crystal, symmetry, case, theory, result
Pd5Cu2In2, "Cmcm, orthorhombic", -, DFT-r2SCAN, decomposition energy (negative if stable) 15 meV per atom; Fermi-level density of states 0.27 per eV per atom
Sr2AlTa3O11, R-3c, -, DFT-HSE06, theoretical minimum vertical gap between the valence and conduction bands 5.64 eV
LaSi2, P6/mmm, spin-orbit: if heavy, anisotropic Eliashberg theory in r2SCAN, r2SCAN superconducting critical temperature from the anisotropic Eliashberg equations with any spin–orbit coupling (SOC) correction applied 12.9 K
Cu3AsO3, "R3c, rhombohedral", -, r2SCAN+U, volume 14.8 Å^3/atom
BaPb4Te5, "Immm, orthorhombic", -, DFT-r2SCAN, magnetic moment 0.00 Bohr magnetons per atom
Na5Cd12In12, "I-43m, cubic", -, DFT-r2SCAN, formation energy per atom -0.11 eV atom⁻¹
(100) spinel zinc indate surface, "Fd-3m, cubic", -, DFT-r2SCAN, E_vac − E_VBM 6.06 eV
YGeSi, "Cmcm, orthorhombic", spin-orbit: if heavy, DFT-r2SCAN, "phonon contribution to the resistivity at T = 300 K along the best-conducting axis 19.46 μΩ cm; maximum-to-minimum directional resistivity ratio 5.11; phonon contribution to the resistivity at 77 K from Ziman's formula with the r2SCAN functional and any spin-orbit coupling (SOC) correction 5.11 μΩ cm; temperature coefficient of the phonon-limited resistivity at 300 K (r2SCAN, with any spin-orbit correction) 0.357 % per K; Drude momentum relaxation time of electrons at 300 K in r2SCAN, with any spin-orbit coupling correction included 5.9 fs; r2SCAN plasma energy including any spin-orbit correction 5.32 eV"